We ran transition-state theory on optB88-vdW//r²SCAN+rVV10 on bis(cyclopentadienyl)dihydridomolybdenum adsorbed on a full inhibitor layer of acetylacetone (enol) (bound by Hacac + NH2* → C5H7O2* + NH3; 3.4 per nm²), less one molecule per cell, on amorphous Si₃N₄, surface groups: 4.3 NH₂/nm² + 4.3 NH/nm² (in-plane cell area 1.16 nm², pressure of the gas 10 Pa) (remark: not checked against measurements; one patch of a glass that a learned potential made; the slab has a lower form; with estimated vibrations) and found that its log10 of the equilibrium fractional coverage by the intact molecule, ignoring reactions (250 °C) is -5.0.
We ran transition-state theory on ωB97M-V//r²SCAN+rVV10 on butanethiol adsorbed on dried amorphous SiO2, with strained, exposed Si and 1.4 free OH per nm² (1.45 nm² cell, gas at 10 Pa) (remark: not checked against measurements; one patch of a glass that a learned potential made; the slab has a lower form) and found that its log10 of the equilibrium fractional coverage by the intact molecule, ignoring reactions (250 °C) is -3.7.
When dicarbonyl(methylcyclopentadienyl)(nitrosyl)molybdenum adsorbed on a full inhibitor layer of acetic acid (bound by AcOH → C2H3O2* + ½ H2; 7.4 per nm²) on clean W(110) (in-plane cell area 1.48 nm², pressure of the gas 10 Pa) is calculated with transition-state theory on rev-vdW-DF2//r²SCAN+rVV10 (remark: not checked against measurements; with estimated vibrations), the log10 of the equilibrium fractional coverage by the intact molecule, ignoring reactions (250 °C) is -10.7.
We ran transition-state theory on r²SCAN+rVV10 on trichloro(cyclopentadienyl)hafnium adsorbed on a full inhibitor layer of bis(dimethylamino)dimethylsilane (bound by SiMe2(NMe2)2 → SiC6H17N2* + ½ H2; 1.9 per nm²), less one molecule per cell, on clean Ru(0001) (in-plane cell area 1.57 nm², pressure of the gas 10 Pa) (remark: not checked against measurements; with estimated vibrations) and found that its log10 of the equilibrium fractional coverage by the intact molecule, ignoring reactions (250 °C) is 0.0.
We ran transition-state theory on ωB97M-V//r²SCAN+rVV10 on H2 adsorbed on hydroxylated monoclinic ZrO2(-111), with 4.5 bridging OH per nm², carrying the product of Mo(CO)6 → Mo(CO)5* + CO (in-plane cell area 1.33 nm², pressure of the gas 10 Pa) (remark: not checked against measurements) and found that its log10 of the equilibrium fractional coverage by the intact molecule, ignoring reactions (250 °C) is -7.7.
When H2 adsorbed on amorphous HfO2 with 6.7 OH per nm², carrying the product of Ru(dmbd)(CO)3 → Ru(dmbd)(CO)2* + CO (1.19 nm² cell, gas at 10 Pa) is calculated with transition-state theory on HSE06-D3(BJ)//r²SCAN+rVV10 (remark: not checked against measurements; one patch of a glass that a learned potential made; the precursor's own reaction is doubtful), the log10 of the equilibrium fractional coverage by the intact molecule, ignoring reactions (250 °C) is -7.7.
We ran transition-state theory on r²SCAN+rVV10 on tricarbonyl(trimethylenemethane)ruthenium adsorbed on a full inhibitor layer of butanal (bound by butanal → C4H7O* + ½ H2; 5.9 per nm²), less one molecule per cell, on clean Mo(110) (in-plane cell area 1.54 nm², pressure of the gas 10 Pa) (remark: not checked against measurements; with estimated vibrations) and found that its log10 of the equilibrium fractional coverage by the intact molecule, ignoring reactions (250 °C) is -10.8.
When ethanethiol adsorbed on amorphous Al₂O₃ film surface with an areal OH density of 7.2/nm² (in-plane cell area 1.11 nm², pressure of the gas 10 Pa) is calculated with transition-state theory on r²SCAN+rVV10 (remark: not checked against measurements; one patch of a glass that a learned potential made; the slab has a lower form), the log10 of the equilibrium fractional coverage by the intact molecule, ignoring reactions (250 °C) is -5.6.
When tetrakis(ethylmethylamido)hafnium adsorbed on a full inhibitor layer of acetic acid (bound by AcOH → C2H3O2* + ½ H2; 6.7 per nm²), less one molecule per cell, on clean Cu(111) (in-plane cell area 1.48 nm², pressure of the gas 10 Pa) is calculated with transition-state theory on r²SCAN+rVV10 (remark: not checked against measurements; with estimated vibrations), the log10 of the equilibrium fractional coverage by the intact molecule, ignoring reactions (250 °C) is -9.9.
When tetrakis(dimethylamido)hafnium adsorbed on a full inhibitor layer of trimethoxy(propyl)silane (bound by Si(nPr)(OMe)3 → SiC5H13O2* + CH3O*; 1.7 per nm²), less one molecule per cell, on bare (100) face of TiN (in-plane cell area 1.78 nm², pressure of the gas 10 Pa) is calculated with transition-state theory on optB88-vdW//r²SCAN+rVV10 (remark: not checked against measurements; its electronic state is in doubt; with estimated vibrations), the log10 of the equilibrium fractional coverage by the intact molecule, ignoring reactions (250 °C) is -3.8.